Q: What does r2SCAN+rVV10 on rescaled PBEsol geometries give for the close-packed B-type step (triangular microfacet) on the (111) surface of nickel disilicide (NiSi2) (fluorite structure, unreconstructed, terrace ending in a whole Si-Ni-Si layer, one layer high, from the vicinal (553) surface with terraces 14.3 Å wide, second lowest-energy edge termination in PBEsol at midway chemical potentials, whose least coordinated atom is Ni with 4 neighbours, with 1 fewer Si atom per period than the crystal and its terraces would have) (remark: rough, as it depends on the slab's thickness; such dipoles came out smaller than the few measured ones)?
A: The step dipole moment per repeat unit (positive when it reduces the work function) is -0.129 D.

Task: estimate the PBEsol result for the B step (close-packed, with a triangular microfacet) on the N-ended (111) surface of TiN (space group Fm-3m) (unreconstructed, one layer high, from the vicinal (221) surface with terraces 8.6 Å wide, second lowest-energy edge termination in PBEsol at midway chemical potentials, whose least coordinated atom is N with 2 neighbours, with 0.33 more N atoms per period than the crystal and its terraces would have) (remark: such dipoles came out smaller than the few measured ones).
Answer: step dipole moment per repeat unit (positive when it reduces the work function) -0.177 D

Q: What does RPBE on rescaled PBEsol geometries give for the [001] step on the (110) surface of molybdenum disilicide (MoSi2) (C11b structure, unreconstructed, one layer high, from the vicinal (210) surface with terraces 6.8 Å wide) (remark: such dipoles came out smaller than the few measured ones)?
A: The step dipole moment per repeat unit (positive when it reduces the work function) is -0.648 D.

Task: estimate the RPBE on rescaled PBEsol geometries result for the [010] step on the (100) surface of cubic iridium (Ir) (space group Fm-3m) (non-reconstructed (301) vicinal slab, 1 ML step height, 5.8 Å terrace width) (remark: such dipoles came out smaller than the few measured ones).
Answer: step dipole moment per repeat unit (positive when it reduces the work function) 0.268 D

Q: What does RPBE on rescaled PBEsol geometries give for the [001] step on the (110) surface of cubic nickel monoaluminide (NiAl) (space group Pm-3m) (single-height step on vicinal (430) with 14.2 Å wide terraces, no reconstruction, PBEsol lowest-energy edge at midpoint chemical potentials, minimum coordination number 8 at Al, 0.5 extra Al atoms per repeat unit with respect to the bulk and terraces) (remark: such dipoles came out smaller than the few measured ones)?
A: The step dipole moment per repeat unit (positive when it reduces the work function) is 0.241 D.

Q: What does RPBE on rescaled PBEsol geometries give for the [1-10] step on the (110) surface of cubic ruthenium aluminide (RuAl) (space group Pm-3m) (single-height step on vicinal (3 3 -1) with 8.9 Å wide terraces, no reconstruction, PBEsol lowest-energy edge at midpoint chemical potentials, minimum coordination number 7 at Al, 0.5 extra Al atoms per repeat unit with respect to the bulk and terraces) (remark: such dipoles came out smaller than the few measured ones)?
A: The step dipole moment per repeat unit (positive when it reduces the work function) is 0.075 D.

Task: estimate the LDA on rescaled PBEsol geometries result for the [0001] step on the (10-10) surface of hexagonal ruthenium (Ru) (space group P63/mmc) (monolayer-high step on the unreconstructed (3-1-20) vicinal surface, 6.7 Å wide terraces with closely spaced top two planes, edge termination second lowest in PBEsol energy, with 5-fold coordinated Ru as its least coordinated atom) (remark: such dipoles came out smaller than the few measured ones).
Answer: step dipole moment per repeat unit (positive when it reduces the work function) 0.377 D

Task: estimate the PBEsol result for the [010] step on the (100) surface of cubic aluminum (Al) (space group Fm-3m) (non-reconstructed (501) vicinal slab, 1 ML step height, 10.0 Å terrace width) (remark: rough, as it depends on the slab's thickness; such dipoles came out smaller than the few measured ones).
Answer: step dipole moment per repeat unit (positive when it reduces the work function) 0.070 D